Computed values

crystal	symmetry	functional	remark	ΔHf [eV atom⁻¹]
Pb3 Sn1 Te4	R-3m	optB86b-vdW	doubtful: it includes the strain energy of another functional's geometry	-0.38
Ag1 N1 Ti2 Zr1	P4/mmm	r2SCAN+D3(BJ)+SOC	-	-0.87
Au1 Cu1 Ga4	P4/mmm	PET-OMat-S (machine-learned potential)	-	-0.16
Rh5 W3	Amm2	r2SCAN meta-GGA	-	-0.19
Al1 In6 Sb7	I-4m2	PET-MAD-S 1.6 (machine-learned potential)	-	-0.24
C1 N3 Nb2 Zr2	Cmmm	HSE06 hybrid DFT	doubtful: it includes the strain energy of another functional's geometry	-1.30
Nb6RhNi	Pm-3	HSE06 hybrid DFT	-	-0.21
Ge3 Se8 Te1	R-3m	r2SCAN-L	doubtful: it includes the strain energy of another functional's geometry	-0.08
Nb1 Re2 Ta3	P4/mmm	r2SCAN meta-GGA	-	-0.36
BaSr2MgO	P4/mmm	HSE06 hybrid DFT	-	-1.04
Ti3 Zn1	Pm-3n	r2SCAN+D3(BJ)-ATM	-	-0.14
Au4 Na1 P2 Rb1	I-4	GGA-PBEsol	-	-0.24
Hg6 S2 Se3 Te1	P1	r2SCAN meta-GGA	-	-0.23
C5 Mo1 Si3 Ti1	P3m1	LAK	-	0.01
Mo1 Nb1 S6 V1	Cm	r2SCAN+D3(BJ)	-	-1.14
Ge3 Pb8 Sn1	P3m1	PET-MAD-S 1.6 (machine-learned potential)	-	0.22
Ag1 As1 Ca1 O4	I-4	vdW-DF-cx	doubtful: it relaxed to a cell whose proportions differ from the given one's by over 8%	-1.53
C1 Ge5 Si1 Sn1	Pm	DFT-LDA	doubtful: it includes the strain energy of another functional's geometry	0.35
Ba1 Ca1 Si2 Zn2	P-3m1	PET-OMAD-S (machine-learned potential)	-	-0.43
Hf2Zr2GeSi	C2	GGA-PBEsol	-	-0.79
Be4 O7 Se1	F-43m	DFT-LDA	-	-2.24
Sc2CuAl3	R-3m	HSE06 hybrid DFT	doubtful: it includes the strain energy of another functional's geometry	-0.51
Ba3 Ca1	Fm-3m	rMS-RPBEl	-	0.02
Ba2 Cd1 Zn1	Fm-3m	GGA-PBEsol	-	-0.19